1. SrIn₂Te₂Se₂ in No. 66: HSE calculated lowest direct bandgap 2.57 eV, calculated E_gap with SO coupling 2.06 eV
2. ordered Mg₀.₇₅Zn₀.₂₅Se in No. 121: r²SCAN density 3.71 g cm⁻³, ΔE vs. competing phases 14 meV/atom, cohesive energy of the solid 3.39 eV atom⁻¹
3. Ca6N2Te3 in R-3c: HSE calculated energy gap 2.9 eV
4. Ba4Pd3 in I-43d: r²SCAN density 6.10 g cm⁻³, ΔE vs. competing phases 19 meV/atom, cohesive energy of the solid 3.43 eV atom⁻¹, electronic density of states at the Fermi level N(E_F) 0.41 per eV per atom
5. AgCd₂InSe₄ in No. 121: r2SCAN+rVV10 density 5.66 g cm⁻³, ΔE vs. competing phases 1 meV/atom, cohesive energy of the solid 3.02 eV atom⁻¹
6. MnZrO₃ in No. 148, ion: Cu, by: interstitial, directions: 1: HSE06 (on a learned potential's structures, which DFT didn't relax again where its forces were small, with any size correction from that potential's own relaxations, and in HSE06's lattice) lowest barrier to long-range interstitial Cu migration with the HSE06 hybrid functional 0.543 eV
7. Bi4As2Se3 in P-3m1: vdW-DF3-opt2 calculated offset of the lowest direct gap above the band gap E_g in a free-standing single layer 0.31 eV, IP of the freestanding monolayer 5.75 eV, vacuum level offset ΔE_vac between the two sides of an isolated layer 0.00 eV, calculated ΔE_g (free-standing 1L − bulk) 0.39 eV, net magnetic moment per unit area of a freestanding monolayer 0 μB per nm²
8. LiSc₄Pt₃ in No. 139, (112) slab: r²SCAN work function Φ 3.1 eV
9. Ca₂₃Hf₄SnO₃₂ in No. 38: r2SCAN0 density 4.34 g cm⁻³, ΔE vs. competing phases 49 meV/atom
10. Ca₂NdNbO₆ in No. 7, (113̄) slab: r²SCAN E_surf 1.2 J m⁻²
11. Zn₂GeO₄ in No. 62, (210) slab: HSE06, as a correction to r2SCAN+rVV10 E_vac − E_VBM (HSE06) 8.78 eV, electron affinity (EA) from the HSE06 hybrid functional 4.73 eV
12. MgSi in No. 11: r²SCAN lowest plasma frequency ω_p along any direction 2.19 eV, maximum plasma frequency over all directions 3.62 eV, a-axis plasma frequency 3.36 eV, plasma frequency along the b axis 3.62 eV, plasma frequency ω_p along c 2.20 eV, rms electron velocity at the Fermi level 5.78 10⁵ m/s
13. ordered HgSiSb₁.₅P₀.₅ in No. 5: HSE calculated energy gap 0.4 eV
14. K₂Pb₃I₈ in No. 12: r2SCAN+rVV10 shear modulus 3 GPa, modulus of elasticity 9 GPa
15. In3GaO6 in R-3: HSE calculated energy gap 3.0 eV
16. Fe2NiB in Pnma, (011) surface, slab: large: r²SCAN DFT-r2SCAN adsorption energy of atomic oxygen -0.875 eV
17. Ta₂Al₄C₅ in No. 166, He interstitial (Heᵢ): r²SCAN M_tot(host cell + one He atom) − M_tot(host cell) 0.00 μ_B
18. Mg14AlSb in P-6m2, (10-11) surface: r²SCAN E_surf 0.7 J m⁻²
19. Sr₆Nb₇O₂₁ in No. 148: r²SCAN formation energy -3.1 eV atom⁻¹
20. CaNiPd₃O₈ in No. 166: r²SCAN density 5.22 g cm⁻³, ΔE vs. competing phases 31 meV/atom, cohesive energy of the solid 4.28 eV atom⁻¹
21. Bi₂₄V₂O₄₁ in No. 16: r²SCAN single-particle level of the hole polaron measured from the VBM 1.31 eV, hole self-trapping energy 0.451 eV
22. CdGa₂Se₂S₂ in No. 5, (100) slab: r²SCAN IP 6.2 eV
23. Mn₂Ni in No. 139: r2SCAN+rVV10 density 7.24 g cm⁻³, ΔE vs. competing phases 2 meV/atom, cohesive energy of the solid 4.14 eV atom⁻¹, electronic density of states at the Fermi level N(E_F) 0.72 per eV per atom
24. Cu₃AsSe₂S₂ in No. 5, (301̄) slab: r²SCAN E_surf 0.3 J m⁻²
25. La₃PBr₃ in No. 214, (100) slab: r²SCAN (remark: on (100), next to La) r2SCAN dissociative adsorption energy of H₂ (adjacent fragments) -0.61 eV
26. Cd4ZnTe5 in R3m, neutral Zn vacancy: r²SCAN net magnetic moment of the vacancy supercell relative to the pristine supercell 0.00 μ_B
27. SrCd₂ in No. 191: r2SCAN+rVV10 formation energy -0.3 eV atom⁻¹
28. Ra4Zr3O10 in I4/mmm: r²SCAN magnetic moment 0.0 Bohr magnetons per atom
29. Sr₃GeS₄ in No. 31: HSE calculated energy gap 2.8 eV
30. Ni3RhSi4 in P21/m: r²SCAN bulk modulus K 189 GPa
31. Sc₄Sb₃Se in No. 166, (011̄5) slab: r²SCAN work function Φ 3.9 eV
32. Cu(H₂PO₂)₂ in No. 14: HSE calculated lowest direct bandgap 4.67 eV